DFT results

Crystal	Method	Remark	Static dielectric constant
a-(HfO2)0.75(Sc2O3)0.087(TiO2)0.163	r2SCAN	a learned potential made the glass	19.9
a-(In2O3)0.754(ZnO)0.158(WO3)0.088	r2SCAN	a learned potential made the glass	17.0
a-As9Se91	r2SCAN	a learned potential made the glass	8.41
amorphous Si57B43 oxynitride with 34% N	r2SCAN	a learned potential made the glass	4.88
a-Si47B16C11N26 (at.%, mass density 2.808 g cm⁻³)	r2SCAN	a learned potential made the glass	14.9
amorphous Si53Na26Zr12Ti9 oxide	r2SCAN	a learned potential made the glass	7.57
amorphous Sn52Ge30In18 oxide	r2SCAN	a learned potential made the glass	13.7
a-(In2O3)0.421(Ga2O3)0.167(ZnO)0.254(SnO2)0.159	r2SCAN	a learned potential made the glass	14.6
SiO₂-ZrO₂-Al₂O₃-SrO glass (molar ratio 70.5:20.7:3.6:5.2)	r2SCAN	a learned potential made the glass	6.68
a-In9Ge38Se53	r2SCAN	a learned potential made the glass	20.7
a-(La2O3)0.429(SiO2)0.243(HfO2)0.2(ZrO2)0.129	r2SCAN	a learned potential made the glass	21.3
a-(Al2O3)0.429(SrO)0.229(TiO2)0.229(HfO2)0.114	r2SCAN	a learned potential made the glass	11.2